HSE06 run on near-interface O interstitial at Al₂O₃ on Al₀.₂₅Ga₀.₇₅N(0001), 5.9 Å into the Al0.25Ga0.75N from interface 1, the Ga face, (0001), of Al0.25Ga0.75N against Al2O3, bonded to 1 Al + 3 Ga at charge +2, bonded to 1 Al + 2 Ga at charge -2 (remark: one site in one model; a metastable level; its depth differs with its charge; this method missed its lab check; includes rebonding) finished: vertical level above valence band of Al0.25Ga0.75N (charge -1 to -2) = 4.37 eV, relaxation energy after the vertical transition (charge -1 to -2) = 1.89 eV, vertical level above valence band of Al0.25Ga0.75N (charge -2 to -1) = 1.17 eV, relaxation energy after the vertical transition (charge -2 to -1) = 1.31 eV, mass-weighted displacement ΔQ between the charge states (-1/-2) = 15.1 amu^½ Å